Calculated properties

[LDA] (110)-oriented WPd4Au surface [#47], 9.1 Å thick film: density of states within about 0.2 eV of the Fermi energy = 0.598 states/eV per atom
[PBEsol] Nb3Au2 [#139], Pt substituting for Au (Pt_Au), substituted fraction x = 1/10: ΔE_sub = -0.6 eV
[PBEsol] (010)-oriented Bi2InO4F surface [#12], 3.4 Å thick film: surface energy per unit area = 0.6 J/m^2
[PET-OMAD-S (machine-learned potential)] Sn2Si2CGe3 [Cmm2], neutral Si vacancy (next to 1 C), 32-atom cell, from the pure elements: defect formation energy = 2.4 eV
[r2SCAN+rVV10] Ca4IrO6 [#167], Sn substituting for Ir (Sn_Ir), substituted fraction x = 1/4: total magnetic moment per cell = 3 μ_B, highest spin moment of any atom = 0.572 μ_B
[r2SCAN] Nb4Co3PtGe4 [#6]: E_f = -0.5 eV/atom
[HSE06] La2IrPd [P4/mmm], (110) surface, 7.6 Å film: calculated bandgap = 0.0 eV
[HSE06] Ruddlesden-Popper Ba2ZrO4, Gd substituting for Zr (Gd_Zr), substituted fraction x = 1/5: calculated maximum bandgap in the neighbourhood of the Fermi energy = 3.617 eV, calculated HOMO-LUMO gap = 1.206 eV, total magnetic moment per cell = 6 μ_B, highest spin moment of any atom = 6.742 μ_B
[LDA] (100)-oriented AlB2P2As surface [#5], 10.3 Å thick film: electron affinity χ = 4.4 eV
[LDA] (010)-oriented CsTlCu2Cl4 surface [#23], 7.9 Å thick film: calculated bandgap = 3.3 eV
[MACE-MPA-0 (machine-learned potential)] Zr3NiCu2Al3 [#157], Zn substituting for Cu (Zn_Cu), substituted fraction x = 1/6: ΔE_sub = 0.1 eV
[HSE06] ZnAl2Se4 [#121]: calculated direct band gap = 3.093 eV; vs observed: ZnAl2Se4 (I-4): band gap 3.5 eV (single crystal, 298 K)
[PBEsol] Fe8Co [#139], neutral Co on the Fe site (Co_Fe) (next to 2 Co and 6 Fe), Fe-rich case, periodic cell with 27 atoms: defect formation energy = 0.1 eV
[BEEF-vdW] In8PAs6Sb [Cm], neutral As vacancy (site 2 of 6), 32-atom cell, from the pure elements (remark: doubtful: it includes the strain energy of another functional's geometry): defect formation energy = 1.8 eV
[r2SCAN] Nb6Mo5Rh [#12], neutral Mo vacancy defect (Vac_Mo) (site 3 of 3), 24 atoms per supercell: density of states within about 0.4 eV of the Fermi energy = 0.648 states/eV per atom
[r2SCAN+D3(BJ)] ordered WS1.5Te0.5 [#160]: C44 = 15.02 GPa, Hill-averaged Poisson ratio = 0.222
[HISS] Co4NiCu [#156] (remark: doubtful: the run may have ended in a false, metastable or unconverged electronic or spin state): total magnetic moment per cell = 52.01 μ_B, highest spin moment of any atom = 2.139 μ_B
[r2SCAN] Cu2SiSeTe2 [#36]: CBM effective mass = 0.44 m0
[r2SCAN] Ti3Pt [Pm-3n], Ag substituting for Ti, 1 in 24: density of states within about 0.4 eV of the Fermi energy = 1.059 states/eV per atom
[HSE06] HfMoO4 [#141], Bi substituting for Mo (Bi_Mo), substituted fraction x = 1/4 (remark: doubtful: it includes the strain energy of another functional's geometry): ΔE_sub = 3.7 eV
[r2SCAN] Mn2Hf2ZrS8 [#5]: CBM effective mass = 0.69 m0
[r2SCAN] Sc2WBiO8 [#65]: cell parameter a = 6.706 Å, length of lattice vector b = 6.864 Å, c lattice constant = 6.528 Å
[r2SCAN] Sr2TlSbO6 [#148], Al substituting for Tl (Al_Tl), substituted fraction x = 1/4: ΔE_sub = -6.0 eV
[r2SCAN+D4] (100)-oriented LiSrBi surface [#62], 4.0 Å thick film (remark: doubtful: the cells may differ in a second way, such as a distortion that only some of them made, so their differences needn't come from the stated change): surface energy per unit area = 0.6 J/m^2